DFT results

Sc₅SiTe₅ [C2/m]
functional: r2SCAN+rVV10
unscreened plasma energy of free electrons: 2.55 eV
least unscreened plasma energy over polarisations: 2.32 eV
lowest plasmon: 0.74 eV
width of clear window above plasmon: 0.00 eV
sunlight absorbed by an opaque piece: 63 %
daylight through a 10 nm film: 35 %

IrVSi [Pnma]
functional: r2SCAN meta-GGA
log moment slope with log volume: 1.35
hydrostatic bulk modulus: 206 GPa

GdIBr [Pm]
functional: HSE06 hybrid DFT
computed band gap: 1.12 eV

Al₅Y₄La [P4/mmm]
functional: r2SCAN meta-GGA
volume: 24.2 Å³ per atom

CaLa3VO8 [Cmcm]
functional: r2SCAN shifted to the HSE06 gap
onset of direct absorption at 1 per μm: 4.34 eV
computed onset above band gap: 0.39 eV
onset of direct absorption at 10 per μm: 5.08 eV
direct absorption at 589 nm: 0.00 per μm
efficiency of an ideal solar cell 0.5 μm thick by direct absorption: 0.0 %

KNd(CO3)2 [Pmn21]
functional: r2SCAN meta-GGA
distance to the next valence band: 0.00 eV

TbB₄ [P4/mbm]
functional: r2SCAN meta-GGA
interband ε2 (3 eV): 7.9
interband ε2 (5 eV): 8.6

C₄H₁₂F₂Ga₂N₂O₈P₂ [P1̄]
functional: r2SCAN+rVV10
shear modulus: 25.4 GPa
Young's modulus: 64.3 GPa
Poisson ratio: 0.27
density: 2.80 g/cm³
hydrostatic bulk modulus: 44.6 GPa
universal anisotropy index: 0.90

Mn₂BaCsI₈ [P3̄]
functional: r2SCAN+U+rVV10
resistivity times mean free path along worst axis: 936 ×10⁻¹⁶ Ω m²
spin polarisation of current: 100 %

BiCuF6 [R-3]
functional: r2SCAN meta-GGA
shear modulus: 20.4 GPa
Young's modulus: 44.3 GPa
Poisson ratio: 0.08
density: 5.60 g/cm³
hydrostatic bulk modulus: 14.1 GPa
universal anisotropy index: 6.1

MgAg3Zn4 [Immm]
functional: r2SCAN meta-GGA
remark: metallic, and in good metals electrons carry most of the heat
bulk over shear modulus: 3.82
longitudinal sound speed: 3.93 km/s
transverse sound speed: 1.73 km/s
mean sound speed: 1.95 km/s
Debye temperature: 232 K
minimum lattice thermal conductivity: 0.65 W/(m K)

ordered HfSe₀.₅S₁.₅ [P3̄m1]
functional: r2SCAN+rVV10
mean Bader charge (Hf): 2.20 e
mean Bader charge (Se): -1.01 e
mean Bader charge (S): -1.13 e

CsTe₂O₆ [R3̄m]
functional: r2SCAN meta-GGA
electrons per atom (filled shells, O 2p): 4.9
band centre from the valence band top (filled shells, O 2p): -3.83 eV

NbS2 [P-6m2]
functional: r2SCAN+rVV10
energy above hull: 28 meV/atom
cohesive energy: 5.51 eV/atom
density: 4.04 g/cm³
experiment: NbS2 (phase not stated): cohesive energy 5.68 eV per atom, density 4.4 g/cm³

C₅H₁₃KN₂O₉P₂ [P1̄]
functional: r2SCAN+rVV10
electrons per atom (filled shells, O 2p): 5.0
band centre from the valence band top (filled shells, O 2p): -3.11 eV
electrons per atom (filled shells, N 2p): 3.4
band centre from the valence band top (filled shells, N 2p): -6.22 eV
electrons per atom (filled shells, H 1s): 0.5
band centre from the valence band top (filled shells, H 1s): -6.78 eV

InAl3P4 [P-43m]
functional: HSE06 hybrid DFT
computed least direct gap: 2.41 eV
computed band gap with spin-orbit coupling: 2.38 eV